When a Si atom (bonded to 3 O at 1.59 to 1.84 Å and 1 N at 1.67 Å; 2.8 Å from the defect's centre; 2.2 Å into the amorphous Si4O5N2 from the interface) at an O vacancy (charge +1; spin moment 1 μB; 4.7 Å into the amorphous Si4O5N2 from the interface) in a stack of Si4O5N2 on Si(001) is calculated with PBEsol ΔSCF on HSE06 geometries (remark: atoms' shifts narrowly missed their lab check; one small model of the interface; atoms move off their sites; a bond of the stack has broken; the frozen core made Si's shifts 12% too large in test molecules; includes this model's interface dipole), the initial-state Si 2p CLS vs. the mean line of the defect-free Si interior is 2.46 eV and the Si 2p final-state shift, referenced to the mean peak position in the interior of the pristine Si is 1.65 eV.